Calculated properties

According to HSE06, interstitial ruthenium in monoclinic HfO2 (charge -1, spin 1/2, about C1 symmetry, nucleus: O with 3 Hf at 2.06 to 2.14 Å, 2.83 Å from the atom with the most spin) (remark: this charge is never the stable one) has a ¹⁷O A-tensor eigenvalue of smallest magnitude of -9.51 MHz, a ¹⁷O HFC principal value Aii (second largest in magnitude) of -9.66 MHz, a ¹⁷O principal hyperfine coupling constant (largest in magnitude) of -19.5 MHz and a core spin-polarisation contribution to A_iso(¹⁷O) of 2.38 MHz. At the HSE06 level, a copper dopant on a silicon site in alpha-quartz SiO2 (charge +1, spin 2, about C2 symmetry, nucleus: O with 2 Si at 1.59 to 1.63 Å, 4.22 Å from the atom with the most spin, mean of 2 alike) (remark: a lower, rearranged state exists) shows a ¹⁷O A-tensor eigenvalue of smallest magnitude of -0.24 MHz, a ¹⁷O HFC principal value Aii (second largest in magnitude) of -0.30 MHz, a ¹⁷O principal hyperfine coupling constant (largest in magnitude) of -5.85 MHz and a core spin-polarisation contribution to A_iso(¹⁷O) of 1.44 MHz.